Simulation summary

Formula, Space group, System, Functional, Calculated highest occupied to lowest unoccupied eigenvalue gap [eV]
tsumoite (bismuth monotelluride), -, "point defect Se_Te (site 3 of 3), Se doping level: 16.7%", HSE06@PBE, 0.180
PdPtSe4, P21/c, "point defect I_Se (site 2 of 2), substitution level 1/16", mBJ, 0.189